Simulation summary

Sc$_5$AsSe$_4$ (Immm), neutral Se antisite on the Sc site (site 2 of 3), vs. pure elements, 30 atoms/cell
functional: r²SCAN
formation energy: 2.04 eV

ZrPdIn$_2$(001) slab (Cmcm), 10.4 Å thick film
functional: HISS
density of states within about 0.2 eV of the Fermi level: 0.498 states/eV per atom

In10N2As5PSb2 (Pm)
functional: PET-OMAD-S (machine-learned potential)
volume: 26.3 Å³/atom

AgTlO$_2$ (R$\bar{3}$m)
functional: AM05
remark: doubtful: it includes the strain energy of another functional's geometry
formation energy: -0.49 eV/atom

Ni2InGa2 (P-3m1)
functional: mBEEF
density of states within about 0.2 eV of the Fermi level: 0.305 states/eV per atom

Pt$_4$In, (100) film, film thickness ~9 Å, {310}-oriented with respect to the parent cubic axes
functional: GGA-PBEsol
lattice constant a: 4.033 Å
lattice constant b: 6.267 Å
mean distance to the nearest neighbour: 2.687 Å
height between the outermost atoms: 8.170 Å

Ti$_2$Pd$_3$(010) slab (Cmcm), 7.0 Å thick film
functional: r²SCAN
density of states within about 0.4 eV of the Fermi level: 0.928 states/eV per atom

RbCdGeAs$_2$(010) slab (P$\bar{1}$), 15.6 Å thick film
functional: HSE06
calculated smallest direct gap: 1.500 eV

BaMnP (P4/nmm)
functional: HSE06
net magnetic moment: 0.70 μB/atom

Pr$_2$O$_2$Te (I4/mmm)
functional: GGA-PBEsol
net magnetic moment: 0.80 μB/atom

Nb$_5$Cr$_4$Fe(110) slab (P4/mmm), 8.6 Å thick film
functional: r²SCAN
work function: 4.45 eV

Cu3AsS4 (P-43m), Mo substituting for Cu, 1 in 12
functional: MS-PBEl
density of states within about 0.4 eV of the Fermi level: 0.349 states/eV per atom

Sc$_4$FeGa$_3$(110) slab (P4/mmm), 11.3 Å thick film
functional: r²SCAN
surface energy: 1.55 J/m2

cubic perovskite BaMoO3 (Pm-3m), Br substituting for O, 1 in 24
functional: r²SCAN
remark: doubtful: the cell's symmetry or starting geometry may have kept it from a lower structure
mean distance from the doped site to its 2 nearest neighbours: 2.367 Å
change in volume per atom: 4.423 %

YAlO$_3$ (Pnma), substitutional Pd on the Al site, on 1 of 8 sublattice sites
functional: mTASK
net spin moment of the cell: 1 μB
largest spin moment on one atom: 0.611 μB

CrFeNi$_6$ (P4/mmm), neutral Ni antisite on the Fe site, periodic cell with 32 atoms
functional: r²SCAN
density of states within about 0.4 eV of the Fermi level: 0.973 states/eV per atom
spin polarisation near the Fermi level: -0.73 %
net spin moment of the cell: 35.27 μB
largest spin moment on one atom: 3.207 μB

Ti5Ge3 (P-31m), Bi substituting for Ge, 1 in 18
functional: r2SCAN+SOC
density of states within about 0.4 eV of the Fermi level: 0.697 states/eV per atom

V2AlN (P63/mmc), neutral V vacancy, 32-atom cell
functional: r²SCAN
mean outward shift of the defect site's first shell of neighbours: -0.018 Å
largest shift of a host atom: 0.079 Å

MoCr$_4$(100) slab (I4/m), 9.7 Å thick film
functional: BEEF-vdW
remark: doubtful: it includes the strain energy of another functional's geometry
surface energy: 3.28 J/m2

HgZnSeTe(010) slab (Pmn2$_1$), 8.7 Å thick film
functional: GGA-PBEsol
calculated smallest direct gap: 0.963 eV

ScNi$_2$Ga(110) slab (Fm$\bar{3}$m), 4.2 Å thick film
functional: HSE12s
work function: 3.45 eV

AgAlTe$_2$ (P2$_1$/c)
functional: HSE06
density: 5.326 g/cm³
mean distance to the nearest neighbour: 2.672 Å
lattice constant a: 8.395 Å
lattice constant b: 8.399 Å
lattice constant c: 7.565 Å
β of the conventional cell: 114.2 °

Cu$_9$Zn$_2$Ge (P4/mmm), neutral B interstitial, vs. pure elements, 48 atoms/cell
functional: r2SCAN+SOC
remark: doubtful: it includes the strain energy of another functional's geometry
formation energy: 2.27 eV

Ni$_2$Se$_3$S, neutral Ni antisite on the Se site (site 3 of 3) in a sheet, periodic cell with 36 atoms
functional: GGA-PBEsol
calculated gap between filled and empty levels: 0.000 eV